DFT results

Formula; Symmetry; Method; Result
Ni5In3; Cmmm; DFT (r2SCAN); "maximum ρλ over the transport axes 15.2 ×10⁻¹⁶ Ω m²; current spin polarisation P 18 %"
Ir4La2Ge3Sb; P-4m2; DFT (r2SCAN); maximum ρλ over the transport axes 120 ×10⁻¹⁶ Ω m²
Ni2CaSrP2; P-3m1; DFT (r2SCAN); maximum ρλ over the transport axes 215 ×10⁻¹⁶ Ω m²
Cr2YbSi2; I4/mmm; DFT (r2SCAN); "maximum ρλ over the transport axes 27.9 ×10⁻¹⁶ Ω m²; current spin polarisation P 40 %"
FeNi5Zn4; P4/mmm; DFT (r2SCAN); "maximum ρλ over the transport axes 11.8 ×10⁻¹⁶ Ω m²; current spin polarisation P 42 %"
NbVCu2Si4; P4mm; DFT (r2SCAN); maximum ρλ over the transport axes 60.7 ×10⁻¹⁶ Ω m²
RuTaZr2; Imm2; DFT (r2SCAN); maximum ρλ over the transport axes 21.2 ×10⁻¹⁶ Ω m²
Mg3MnPd4; P4/mmm; DFT (r2SCAN); maximum ρλ over the transport axes 17.5 ×10⁻¹⁶ Ω m²
Y2NiB10; Pbam; DFT (r2SCAN); maximum ρλ over the transport axes 33.5 ×10⁻¹⁶ Ω m²
AuF; P2_1/m; r²SCAN+rVV10; maximum ρλ over the transport axes 578 ×10⁻¹⁶ Ω m²
Nb3SiTe6; Pnma; r²SCAN+rVV10; "maximum ρλ over the transport axes 107 ×10⁻¹⁶ Ω m²; current spin polarisation P 10 %"
Sn2Ba8Ge; C2/m; DFT (r2SCAN); "maximum ρλ over the transport axes 182 ×10⁻¹⁶ Ω m²; current spin polarisation P 64 %"
YBaSe2; R3m; r²SCAN+rVV10; maximum ρλ over the transport axes 34.4 ×10⁻¹⁶ Ω m²
Ir4FeY2B4; Fmmm; DFT (r2SCAN); maximum ρλ over the transport axes 33.2 ×10⁻¹⁶ Ω m²
MoSc4Si3; I4/mcm; DFT (r2SCAN); maximum ρλ over the transport axes 24.3 ×10⁻¹⁶ Ω m²
Mg4Rh3Cu; I4/mmm; DFT (r2SCAN); maximum ρλ over the transport axes 16.3 ×10⁻¹⁶ Ω m²
HfSc4N5; Immm; DFT (r2SCAN); maximum ρλ over the transport axes 25.9 ×10⁻¹⁶ Ω m²
Ti6CuN4; Cmcm; DFT (r2SCAN); maximum ρλ over the transport axes 25.6 ×10⁻¹⁶ Ω m²
Bi2Ti6As; P-62m; DFT (r2SCAN); maximum ρλ over the transport axes 40.8 ×10⁻¹⁶ Ω m²
Zr8Ge2C3N3; P-3m1; DFT (r2SCAN); maximum ρλ over the transport axes 31.0 ×10⁻¹⁶ Ω m²
Pd2Ir3La2B4; Fmmm; DFT (r2SCAN); maximum ρλ over the transport axes 31.1 ×10⁻¹⁶ Ω m²
V5B2Sb; I4/mcm; DFT (r2SCAN); maximum ρλ over the transport axes 37.6 ×10⁻¹⁶ Ω m²
NbTa4Zr; P-3m1; DFT (r2SCAN); maximum ρλ over the transport axes 6.20 ×10⁻¹⁶ Ω m²
Ga2Ca5Sb; I4/mcm; DFT (r2SCAN); "maximum ρλ over the transport axes 58.9 ×10⁻¹⁶ Ω m²; current spin polarisation P -20 %"
ZnRu5W2B2; P4/mbm; DFT (r2SCAN); maximum ρλ over the transport axes 53.6 ×10⁻¹⁶ Ω m²
Sn2Al3RuY3; P-62m; DFT (r2SCAN); maximum ρλ over the transport axes 61.6 ×10⁻¹⁶ Ω m²
Mo6TaTi; P4/mmm; DFT (r2SCAN); maximum ρλ over the transport axes 8.20 ×10⁻¹⁶ Ω m²
LaBa2F8; Immm; DFT (r2SCAN); "maximum ρλ over the transport axes 418 ×10⁻¹⁶ Ω m²; current spin polarisation P -100 %"
AuPt2B; R-3m; DFT (r2SCAN); maximum ρλ over the transport axes 33.1 ×10⁻¹⁶ Ω m²
TaTiCAs; P-6m2; DFT (r2SCAN); maximum ρλ over the transport axes 44.8 ×10⁻¹⁶ Ω m²
ZnPd3Sr2Sb4; P-4m2; DFT (r2SCAN); maximum ρλ over the transport axes 47.8 ×10⁻¹⁶ Ω m²
Ni3MgP2; C2/m; DFT (r2SCAN); maximum ρλ over the transport axes 28.6 ×10⁻¹⁶ Ω m²